Computed values

r²SCAN gives CoCuNiTi (space group F-43m, no. 216) an E_f of -0.21 eV per atom.
r2SCAN+rVV10 predicts that PtIrTe3 (space group R-3m) has an unscreened Drude plasma frequency ħω_p of 4.60 eV, a smallest eigenvalue of the unscreened plasma frequency tensor of 3.18 eV, an energy of the lowest plasmon mode of 19.82 eV, a Q_LSP (−ε′/ε″) at 633 nm of 0.01, a solar energy absorption of an opaque layer of 42 % and a visible light transmission (VLT) through a 10 nm film of 28 %.
r²SCAN predicts that Ag4Al3InSr2 (space group P-4m2, no. 115) has an absorption cross section per unit volume of a small sphere in water from 400 to 700 nm of 32 μm²/μm³ and an absorption cross section per unit volume of a small sphere in water from 700 to 1350 nm of 4.2 μm²/μm³.
r²SCAN predicts that CoGaIrZn (space group F-43m, no. 216) has a 4s orbital population per Ga atom (occupied states) of 1.2, a mean energy of the filled gallium 4s states measured from the Fermi level of -7.85 eV, a 4p orbital population per Ga atom (occupied states) of 2.7 and a mean energy of the filled gallium 4p states measured from the Fermi level of -4.48 eV.